Simulation summary

When the breakup of the free negative ion TiCl(NH₂)₂⁻ into Ti(NH₂)₂⁻ and Cl fragments is calculated with ωB97M-V//ωB97X-D3(BJ) (remark: not checked against measurements; a ground state's spin is unsure), the energy change on dissociation at 0 K is 5.17 eV.
When the gas-phase dissociation InMe2(NHtBu)⁻ → InMe2 + NHtBu⁻ is calculated with ωB97M-V//ωB97X-D3(BJ) (remark: not checked against measurements), the energy change on dissociation at 0 K is 2.57 eV.
We ran ωB97M-V//ωB97X-D3(BJ) on the gas-phase dissociation RuMeCl3⁺ → RuMeCl2 + Cl⁺ (remark: not checked against measurements) and found that its energy change on dissociation at 0 K is 6.25 eV.
When the gas-phase dissociation Hf(vinyl)Cl3⁻ → HfCl3⁻ + C2H3 is calculated with ωB97M-V//ωB97X-D3(BJ) (remark: not checked against measurements), the energy change on dissociation at 0 K is 3.34 eV.
We ran ωB97M-V//ωB97X-D3(BJ) on the dissociation of gaseous GeCl₃⁺ into GeCl₂ and Cl⁺ (remark: not checked against measurements) and found that its energy change on dissociation at 0 K is 6.38 eV.
We ran ωB97M-V//ωB97X-D3(BJ) on the Ru(CO)(NH₃)⁻ + CO dissociation channel of gas-phase Ru(CO)₂(NH₃)⁻ (remark: not checked against measurements) and found that its energy change on dissociation at 0 K is 1.59 eV.
When the breakup of the free negative ion C₂HF⁻ into C₂H⁻ and F fragments (parent molecule: fluoroacetylene) is calculated with ωB97M-V//ωB97X-D3(BJ) (remark: not checked against measurements; the ion is at best metastable), the energy change on dissociation at 0 K is 2.33 eV.
We ran ωB97M-V//ωB97X-D3(BJ) on the breakup of the free negative ion RhOI⁻ into RhO⁻ and I fragments (remark: not checked against measurements) and found that its energy change on dissociation at 0 K is 4.00 eV.
When the dissociation of gaseous SnBrI₂⁺ into SnI₂ and Br⁺ is calculated with ωB97M-V//ωB97X-D3(BJ) (remark: not checked against measurements), the energy change on dissociation at 0 K is 5.37 eV.
We ran ωB97M-V//ωB97X-D3(BJ) on the gas-phase dissociation Rh(NMe2)⁻ → Rh⁻ + NMe2 (remark: not checked against measurements; spin-contaminated; an atom's spin-orbit lowering may be too small) and found that its energy change on dissociation at 0 K is 1.91 eV.
When the gas-phase fragmentation reaction [CoCl₂(C₂H₄)]⁺ → [C₂H₄]⁺ + CoCl₂ is calculated with ωB97M-V//ωB97X-D3(BJ) (remark: not checked against measurements; a ground state's spin is unsure), the energy change on dissociation at 0 K is 1.20 eV.
When the gas-phase dissociation Mo(EtCp)(CO)2(NO)⁺ → Mo(CO)2(NO) + EtCp⁺ is calculated with ωB97M-V//ωB97X-D3(BJ) (remark: not checked against measurements; the double hybrid and the other functionals disagree; a ground state's spin is unsure), the energy change on dissociation at 0 K is 5.78 eV.
When the gas-phase dissociation Mo(NMe2)4⁺ → Mo(NMe2)3⁺ + NMe2 is calculated with ωB97M-V//ωB97X-D3(BJ) (remark: not checked against measurements; a ground state's spin is unsure), the energy change on dissociation at 0 K is 3.37 eV.
When the gas-phase dissociation SiH2(NsBu2)⁻ → SiH2 + NsBu2⁻ is calculated with ωB97M-V//ωB97X-D3(BJ) (remark: not checked against measurements), the energy change on dissociation at 0 K is 3.19 eV.
When the breakup of the free MgF(OH)⁻ ion into separated MgF and OH⁻ fragments is calculated with ωB97M-V//ωB97X-D3(BJ) (remark: not checked against measurements), the energy change on dissociation at 0 K is 3.34 eV.
When the gas-phase reaction CF₃CH₂OH⁻ (weakly bound complex) → OCH₂CF₃⁻ + H (parent molecule: 2,2,2-trifluoroethanol) is calculated with ωB97M-V//ωB97X-D3(BJ) (remark: not checked against measurements; the ion is at best metastable), the energy change on dissociation at 0 K is 1.69 eV.
We ran ωB97M-V//ωB97X-D3(BJ) on the gas-phase dissociation CH2=CHCN⁺ → CHCHCN⁺ (rearranged) + H (parent molecule: acrylonitrile) (remark: not checked against measurements) and found that its energy change on dissociation at 0 K is 3.07 eV.
When the gas-phase dissociation GaFI2⁺ → GaFI + I⁺ is calculated with ωB97M-V//ωB97X-D3(BJ) (remark: not checked against measurements), the energy change on dissociation at 0 K is 3.16 eV.
We ran ωB97M-V//ωB97X-D3(BJ) on the gas-phase dissociation Et2S2⁺ → CH3CH2SSCH2⁺ (rearranged) + CH3 (parent molecule: diethyl disulfide) (remark: not checked against measurements) and found that its energy change on dissociation at 0 K is 2.39 eV.
When the gas-phase dissociation AlMe2(SH)⁺ → AlMe2 + SH⁺ is calculated with ωB97M-V//ωB97X-D3(BJ) (remark: not checked against measurements), the energy change on dissociation at 0 K is 5.46 eV.
When the gas-phase dissociation SiMe3(iBu)⁺ → SiMe2(iBu) + CH3⁺ is calculated with ωB97M-V//ωB97X-D3(BJ) (remark: not checked against measurements), the energy change on dissociation at 0 K is 5.00 eV.
When the gas-phase dissociation SiCpCl2⁺ → SiCpCl⁺ + Cl is calculated with ωB97M-V//ωB97X-D3(BJ) (remark: not checked against measurements), the energy change on dissociation at 0 K is 4.16 eV.
We ran ωB97M-V//ωB97X-D3(BJ) on the breakup of the free negative ion SiF₃I⁻ into SiF₂I⁻ and F fragments (remark: not checked against measurements) and found that its energy change on dissociation at 0 K is 4.46 eV.
We ran ωB97M-V//ωB97X-D3(BJ) on the gas-phase dissociation Zr(NH2)(NMe2)⁺ → Zr(NMe2) + NH2⁺ (remark: not checked against measurements; a ground state's spin is unsure) and found that its energy change on dissociation at 0 K is 9.69 eV.
When the gas-phase dissociation ZrEtCl3⁺ → ZrCl3⁺ + C2H5 is calculated with ωB97M-V//ωB97X-D3(BJ) (remark: not checked against measurements), the energy change on dissociation at 0 K is 1.71 eV.
When the gas-phase dissociation MoF5(NHMe)⁻ → MoF5 + NHMe⁻ is calculated with ωB97M-V//ωB97X-D3(BJ) (remark: not checked against measurements), the energy change on dissociation at 0 K is 5.20 eV.
When the gas-phase dissociation SiHF⁺ → SiH⁺ + F is calculated with ωB97M-V//ωB97X-D3(BJ) (remark: not checked against measurements), the energy change on dissociation at 0 K is 4.50 eV.
When the gas-phase dissociation c-C4F8⁻ → c-C4F7⁻ + F (parent molecule: octafluorocyclobutane) is calculated with ωB97M-V//ωB97X-D3(BJ) (remark: not checked against measurements), the energy change on dissociation at 0 K is 2.46 eV.
We ran ωB97M-V//ωB97X-D3(BJ) on the gas-phase dissociation AlMe2(GeH3)⁻ → AlMe2⁻ + GeH3 (remark: not checked against measurements) and found that its energy change on dissociation at 0 K is 2.50 eV.
We ran ωB97M-V//ωB97X-D3(BJ) on the gas-phase dissociation SiMe3(acac)⁻ → SiMe2(acac)⁻ (rearranged) + CH3 (acac: acetylacetonato) (remark: not checked against measurements) and found that its energy change on dissociation at 0 K is 2.12 eV.
When the gas-phase dissociation SnBr4⁻ → SnBr3⁻ + Br is calculated with ωB97M-V//ωB97X-D3(BJ) (remark: not checked against measurements), the energy change on dissociation at 0 K is 1.43 eV.
We ran ωB97M-V//ωB97X-D3(BJ) on the gas-phase dissociation GeEtCl⁻ → GeEt⁻ + Cl (remark: not checked against measurements) and found that its energy change on dissociation at 0 K is 4.44 eV.